Computed values

1. Bi1 Na1 S1 Te1 (space group R3m, rhombohedral): r2SCAN+rVV10 ΔE(VB1–VB2) 0.02 eV
2. Bi2 Dy1 Se6 Tl3 (space group C2/m, monoclinic): r2SCAN+rVV10 ΔE(VB1–VB2) 0.76 eV
3. PZT 50/50 (space group R3m, rhombohedral): r2SCAN meta-GGA ΔE(VB1–VB2) 0.37 eV
4. H4 K1 Na3 (space group I4/mmm, tetragonal): r2SCAN meta-GGA ΔE(VB1–VB2) 0.24 eV
5. Cs2 F7 Pb2 Tl1 (space group C2/m, monoclinic): r2SCAN meta-GGA ΔE(VB1–VB2) 0.32 eV
6. Ca2 Se4 Sn1 Sr1 (space group P2/m, monoclinic): r2SCAN+rVV10 ΔE(VB1–VB2) 1.04 eV
7. SrCaPdO3 (space group Imm2): r2SCAN meta-GGA ΔE(VB1–VB2) 0.30 eV
8. C₂₂H₁₂S (space group P2₁, monoclinic): r2SCAN+rVV10 ΔE(VB1–VB2) 0.00 eV
9. BaSeO3 (space group P21/m): r2SCAN meta-GGA ΔE(VB1–VB2) 0.00 eV
10. As2 Ba1 Ge1 (space group I4̄2d, tetragonal): r2SCAN+rVV10 ΔE(VB1–VB2) 1.48 eV
11. InPO4 (space group I-4): r2SCAN meta-GGA ΔE(VB1–VB2) 0.02 eV
12. CeAg2TeO6 (space group R-3): r2SCAN meta-GGA ΔE(VB1–VB2) 0.00 eV
13. Bi2O2(SO4) (space group C2/c): r2SCAN meta-GGA ΔE(VB1–VB2) 0.27 eV
14. Ba2SrBi2 (space group Cmc21): r2SCAN+rVV10 ΔE(VB1–VB2) 0.00 eV
15. Ac2 In1 O6 Rb3 (space group C2/m, monoclinic): r2SCAN meta-GGA ΔE(VB1–VB2) 0.02 eV
16. Cl5 Na1 Rb2 Zn1 (space group Cmc2₁, orthorhombic): r2SCAN+rVV10 ΔE(VB1–VB2) 0.00 eV